Computed values

GdCmV2O8 [I-4m2, no. 119], gadolinium-155 Mössbauer spectra by r²SCAN → isomer shift against a source in SmPd3 (Gd) 0.61 mm/s, quadrupole coupling (Gd) 2.01 mm/s, field gradient Vzz (Gd) 4.57 ×10²¹ V/m², field gradient's asymmetry (Gd) 0.00
Ta5Nb5Mo2 [C2/m] by r²SCAN → states at the Fermi level per eV per atom of its element (Ta 5d) 0.95, states at the Fermi level per eV per atom of its element (Nb 4d) 1.03, states at the Fermi level per eV per atom of its element (Mo 4d) 0.82
Ca4Ni4Si3 [Cmcm] by r²SCAN → width of hyperbolic range 0.60 eV, mean interband ε2 from 800 to 2500 nm 20
C2Sc3Se2Ti [P3m1, no. 156] by r²SCAN → volume 15.5 Å³/atom